Calculated properties

| Compound | System | Theory | Shortest bond between an Ir atom of the adsorbate and an Ir atom of the surface [Å] | Minimum bond length from adsorbed-species carbon to surface iridium [Å] | Minimum bond length from adsorbed-species oxygen to surface iridium [Å] | Length of the longest C-C bond within the adsorbed species [Å] | Largest C-O bond length inside the adsorbate [Å] | r(Ir–O) within the adsorbate [Å] |
|---|---|---|---|---|---|---|---|---|
| Ir(acac)(CO)2 adsorbed on Ir(211) precovered with 6.6 CH3 per nm² | 1.82 nm² cell, acac: acetylacetonate | rev-vdW-DF2 | 2.61 | 1.99 | 2.01 | 1.50 | 1.33 | 2.14 |